Calculated properties

[r2SCAN+rVV10 with HSE06 band edges] rhombohedral SnSb2Te4(0001) on trigonal Te(10-10): valence offset (film less substrate) = -0.0511 eV, conduction offset (film less substrate) = -0.245 eV
[r2SCAN+rVV10 with HSE06 band edges] orthorhombic SnS(100) on rhombohedral GaGeTe(0001): valence offset (film less substrate) = 0.0190 eV, conduction offset (film less substrate) = 0.444 eV